Computed values

Task: estimate the r2SCAN+rVV10 result for a surface Rh atom (bonded to 9 Rh, and to S of the adsorbate; 0.1 Å above the adsorbate-free surface's top heavy atom; one of 3 alike) beside reacted SOCl2 (split into OS (on Rh) and 2 × Cl (on Rh)) on clean Rh(111) surface (θ = 1.01 nm⁻²) (remark: other products may be lower).
Answer: shortest Rh–Rh bond 2.66 Å, d_max(Rh–Rh) 2.79 Å and r(Rh_surf–S_ads) 2.19 Å